Calculated properties

triclinic GdCuW2O8 (P-1) | r2SCAN+U | formation energy per atom -2.38 eV atom⁻¹
orthorhombic Sc36Ru24Zn12C (Fmm2), non-spin-polarized | r²SCAN | formation energy per atom -0.56 eV atom⁻¹
monoclinic Zn2Sn2SbP3 (C2) | r2SCANh | formation energy per atom -0.21 eV atom⁻¹
orthorhombic GaTeBr (Pnnm) | r2SCAN+rVV10 | formation energy per atom -0.67 eV atom⁻¹
rock-salt lanthanum monosulfide | r2SCAN+rVV10 | formation energy per atom -2.47 eV atom⁻¹ [experiment: formation enthalpy = -456 kJ/mol (298 K)]
hexagonal CaCoOS (P63mc) | r2SCAN+rVV10 | formation energy per atom -1.89 eV atom⁻¹
Pd5Te2 (C2/m) | r2SCAN+rVV10 | formation energy per atom -0.29 eV atom⁻¹
cubic Ni2FeO4 (Fd-3m) | r2SCAN+U | formation energy per atom -1.32 eV atom⁻¹